{"compound": "rearranged bare monoclinic HfO2(001) after replacement of 0.9 O/nm² with 2 F each", "system": "reaction O(surface) + F2(g) → 2 F(surface) + 1/2 O2(g), surface unit cell of 1.05 nm²", "method": "RPBE//r2SCAN+rVV10", "remark": "not checked against measurements; a rebuilt layer, which a real surface needn't reach", "mean reaction energy between zero coverage and this coverage [eV]": -5.53}
{"compound": "Si0.5Ge0.5(100)-(2×1), with one H on each dimer atom", "system": "C atom (in C2H5; bonded to 3 H and C) of reacted C2H4 (turned into C2H5 (with H from the slab, on Si)), coverage 0.82 per nm²", "method": "r2SCAN+rVV10", "remark": "one random arrangement of the alloy; other products may be lower", "C-H bond distance [Å]": 1.09, "bond length d(C-C) [Å]": 1.53, "height relative to the topmost heavy atom of the surface before adsorption [Å]": 2.6}